Simulation summary

substitutional N on an O site near the amorphous Al2O3/amorphous InGaZn4O7 interface, a-Al2O3 side of interface 1, d = 0.3 Å; HSE06 hybrid DFT (remark: one site in one model; a metastable level; includes a wider rearrangement of the stack; this method missed its lab check); transition level above valence band of amorphous InGaZn4O7 (+4/+3): 1.53 eV; transition level above valence band of amorphous InGaZn4O7 (+1/0): 1.28 eV; transition level above valence band of amorphous InGaZn4O7 (0/-1): 1.22 eV
Sc on Hf's site near the interface of amorphous HfO2 on amorphous InGaZn4O7, 0.7 Å into the amorphous HfO2 from interface 1, at a site bonded to 5 O; HISS (remark: one site in one model; involves a charge at which the stack's own anions bond to each other; the same calculation in HSE06 missed its lab check); transition level above valence band of amorphous InGaZn4O7 (+1/-1): 2.05 eV